First-principles data

CHCCH on the (110) surface of molybdenum | rev-vdW-DF2 | net Bader charge on the adsorbate -1.66 e | work function change on adsorption (one adsorbate per 1.12 nm²) -0.27 eV | highest harmonic wavenumber of the adsorbate 2969 cm-1
amorphous InGaZnO4 quenched at 3 K/ps, O atom (bonded to 1 Ga and 3 Zn; 3.21 Å from the defect) at an O vacancy (charge 0; the missing O was bonded to 2 In, 1 Ga and 1 Zn; nearest metals Ga at 1.5 Å, Zn at 1.8 Å, In at 2.0 Å, In at 2.5 Å and Zn at 3.3 Å) | LAK on r2SCAN geometries (remark: such values missed their lab check; a learned potential made the glass) | quadrupole coupling C_Q of ¹⁷O 2.50 MHz
the reaction MoI2* → MoI* + I* on Si-terminated tetragonal MoSi2(112) | harmonic transition-state theory on rev-vdW-DF2 (remark: this method missed its lab check on barriers) | log10 of the forward rate constant in s⁻¹ (200 °C) 8.5 | log10 of the forward rate constant in s⁻¹ (300 °C) 9.1 | log10 of the forward rate constant in s⁻¹ (400 °C) 9.6 | log10 of the backward rate constant in s⁻¹ (300 °C, per site at unit coverages) 10.4
Ba-doped m-Hf0.5Zr0.5O2 (P21/c), 3.12 cat% Ba, with 1.56% compensating O vacancies, coherent with the (001) plane of the polar phase at 0% biaxial strain, in its own most stable orientation, one SQS supercell (Zr16Hf15BaO63) | r2SCAN+rVV10 (remark: not checked against measurements) | mean static permittivity (at fixed strain) 18.9 | static permittivity normal to the film (at fixed strain, with its long axis along the film's normal and its twofold axis in the film's plane) 16.1 | mean optical permittivity 4.75 | lowest principal static permittivity (at fixed strain) 15.6 | middle principal static permittivity (at fixed strain) 20.5 | highest principal static permittivity (at fixed strain) 20.6
N2H4 adsorbed on Ru(0001) precovered with 0.6 cymene per nm², 1.59 nm² cell, cymene: p-cymene | r2SCAN+rVV10//rev-vdW-DF2 (remark: the same calculation in rev-vdW-DF2 missed its lab check on clean surfaces; the clean surface's cell may differ in width) | change in adsorption energy from the clean surface (positive if weaker) 0.29 eV
bare (100)-oriented TiC surface, recoil ejection of C from the surface, outermost surface C, 5-fold coordinated to Ti, one run after a 9.722 eV kick straight out along the normal, lateral cell area 0.75 nm², 0 K | r2SCAN molecular dynamics | greatest force pulling the C back 5.05 eV/Å | rise of the C at the greatest force 1.25 Å | angle of its flight from the normal (as the C comes clear) 0 degrees | kinetic energy of its lateral motion (as the C comes clear) 0.00 eV | kinetic energy of the slab (as the C comes clear) 0.22 eV | largest displacement in the slab (as the C comes clear) 0.27 Å
the gas-phase reaction W(O)HF3 → WOF2 + HF | PBE0-D3(BJ) | magnitude of the transition state's imaginary frequency 615 cm-1 | W-H distance in the transition state (breaking bond) 1.913 Å | W-F distance in the transition state (breaking bond) 2.179 Å | F-H distance in the transition state (forming bond) 1.076 Å
a-HfO2 (6.7 OH/nm²), reaction O-H* + HfI4 → O-HfI3* + HI at a full inhibitor layer of bis(dimethylamino)dimethylsilane (bound by SiMe2(NMe2)2 + H* → SiC4H12N* + C2H7N; 1.7 per nm²), 1.19 nm² surface unit cell | r2SCAN+rVV10 (remark: an unconfirmed saddle; one patch of a glass that a learned potential made; other bonds change too) | reacting H-I distance at the transition state 1.77 Å | reacting Hf-O distance at the transition state 2.11 Å | reacting O-H distance at the transition state 1.56 Å | reacting Hf-I distance at the transition state 3.71 Å